Calculated properties

HISS predicts that the (110) facet of tetragonal MgNb<sub>2</sub>Rh<sub>3</sub> (space group P4/mmm) (8.3 Å film) (remark: doubtful: it includes the strain energy of another functional's geometry) has a surface energy γ of 2.17 J m-2.
HISS predicts that the (100) surface of Ir3Rh (space group I4/mmm) (9.5 Å film) (remark: doubtful: it includes the strain energy of another functional's geometry) has a surface energy γ of 3.45 J m-2.
HSE06 gives the (001) facet of tetragonal FeZn<sub>2</sub> (space group I4<sub>1</sub>/amd) (10.9 Å film) (remark: doubtful: it includes the strain energy of another functional's geometry) a surface energy γ of 1.55 J m-2.
r²SCAN gives the (001) facet of orthorhombic CaGa<sub>4</sub>Ir (space group Pmma) (6.9 Å film) a surface energy γ of 1.09 J m-2.